First-principles data

With PBEsol, we obtain for Ba4PdSeI2 (No. 10) a density of states within about 0.4 eV of the Fermi level of 0.719 states/eV per atom.
With r2SCAN, we obtain for In substituting for Sn (6-fold site) in CaSn2 (R-3m) (6.25% In) a density of states within about 0.4 eV of the Fermi level of 0.123 states/eV per atom.
Calculations on a neutral Cu monovacancy in BaCuZnAl (No. 160) (cell size N_atoms = 32) with optB88-vdW yield a density of states within about 0.4 eV of the Fermi level of 0.578 states/eV per atom.
With SCAN, we obtain for substitutional Pd on the Si site in Hf3Si2 (No. 127) (with 12.5% palladium) a density of states within about 0.4 eV of the Fermi level of 0.702 states/eV per atom.
With PBEsol, we obtain for VGe2 (No. 180) a density of states within about 0.4 eV of the Fermi level of 0.524 states/eV per atom, a shear modulus (Hill average) of 113.9 GPa, a Young's modulus (Hill average) of 272.7 GPa, an elastic constant C11 of 286.0 GPa, an elastic constant C12 of 66.15 GPa and an elastic constant C13 of 71.41 GPa.
Calculations on Ba2NiP (No. 160) with PBEsol yield a density of states within about 0.4 eV of the Fermi level of 0.666 states/eV per atom.
Calculations on Mg2Rh (No. 140) with r2SCAN+SOC yield a density of states within about 0.4 eV of the Fermi level of 0.397 states/eV per atom.
With HSE06, we obtain for W substituting for Zr (8-fold site) in Zr5MnSb3 (P63/mcm) (1 in 20) a density of states within about 0.4 eV of the Fermi level of 0.476 states/eV per atom, a spin polarisation near the Fermi level of -3.53 %, a net spin moment of the cell of 14.08 μB and a largest spin moment on one atom of 4.226 μB.
With PBEsol, we obtain for Pd2AuBi4 (No. 166) a density of states within about 0.4 eV of the Fermi level of 0.419 states/eV per atom.
Calculations on a neutral Mg monovacancy in Ca3Mg4Ge4 (No. 12) (cell size N_atoms = 33) with HSE06 yield a density of states within about 0.4 eV of the Fermi level of 0.174 states/eV per atom.
With PBEsol, we obtain for Pb2AsI (No. 160) a density of states within about 0.4 eV of the Fermi level of 0.114 states/eV per atom.
Calculations on MgSc2Sn2 (No. 127) with LAK yield a density of states within about 0.4 eV of the Fermi level of 0.460 states/eV per atom.
Calculations on a neutral As monovacancy in Cs2Cd2AsBi (No. 99) (cell size N_atoms = 24) with HSE06 yield a density of states within about 0.4 eV of the Fermi level of 0.148 states/eV per atom.
With r2SCAN+rVV10, we obtain for CaCo3V4O12 (No. 204) a density of states within about 0.4 eV of the Fermi level of 0.427 states/eV per atom, a spin polarisation near the Fermi level of 93.54 % and a largest spin moment on one atom of 2.435 μB.
With r2SCAN-L, we obtain for a neutral Ta monovacancy (next to 4 Ir, 4 Rh and 4 Ta) in Ta3IrRh2 (No. 123) (cell size N_atoms = 24) a density of states within about 0.4 eV of the Fermi level of 0.757 states/eV per atom.
With TM, we obtain for substitutional Sn on the Ru site in RuB2 (No. 59) (on 1 of 8 sublattice sites) a density of states within about 0.4 eV of the Fermi level of 0.318 states/eV per atom.
Calculations on a neutral native N interstitial in Ta2Nb4CN5 (No. 187) (cell size N_atoms = 48) with PBEsol yield a density of states within about 0.4 eV of the Fermi level of 0.197 states/eV per atom.
With r2SCAN, we obtain for neutral antisite Ir on the Mg sublattice in Mg3Y3IrAgCu (No. 143) (cell size N_atoms = 27) a density of states within about 0.4 eV of the Fermi level of 0.676 states/eV per atom.
Calculations on Ta2MoRh9 (No. 123) with HSE06 yield a density of states within about 0.4 eV of the Fermi level of 0.431 states/eV per atom.
Calculations on WTiMo2S8 (No. 25) with r2SCAN+D3(BJ)-ATM yield a density of states within about 0.4 eV of the Fermi level of 0.274 states/eV per atom.
Calculations on ordered Be2Hf0.75Zr0.25 (No. 69) with r2SCAN yield a density of states within about 0.4 eV of the Fermi level of 0.542 states/eV per atom and an energy of mixing from Be2Hf and Be2Zr in the P6/mmm structure of 0.875 meV/atom.
Calculations on MgGa2Al2 (I4/mmm) with v2-sregTM (remark: doubtful) yield a density of states within about 0.4 eV of the Fermi level of 0.281 states/eV per atom.
With r2SCAN, we obtain for substitutional Co on the Ni site in Zr2NiGe2 (No. 12) (on 1 of 6 sublattice sites) a density of states within about 0.4 eV of the Fermi level of 0.487 states/eV per atom.
Calculations on Ti2NAs (No. 194) with r2SCAN+rVV10+SOC yield a density of states within about 0.4 eV of the Fermi level of 0.351 states/eV per atom.